formula & case & theory & remark & carbon 1s ionisation energy referred to the adsorbate-free surface's vacuum level after calibration against a single measured line [eV] \\
\hline
a-SiO$_{2}$ functionalized with OH at 4.1 groups/nm² & C atom (in a molecule with no bond to the surface; bonded to 2 H and 2 C) of intact adsorbed (2,4-dimethylpentadienyl)(ethylcyclopentadienyl)ruthenium, coverage 0.69 per nm² & r2SCAN ΔSCF on r2SCAN+rVV10 geometries & its lab check passed, but had no case like this; one small patch, and a learned potential made the glass; the surface is metastable, as it has a lower form & 290.17 \\